Simulation summary

r2SCAN gives Nb$_{6}$SiSb in Pm$\bar{3}$ a net spin moment of 0.00 μB/atom. r²SCAN+rVV10 predicts that RbAsS2 in No. 15 has a net spin moment of 0.00 μB/atom. HSE06 predicts that CdCa$_{2}$As$_{2}$ in Pnma has a net spin moment of 0.00 μB/atom. r2SCAN predicts that Hf$_{5}$BN$_{4}$ in I4/m has a net spin moment of 0.00 μB/atom.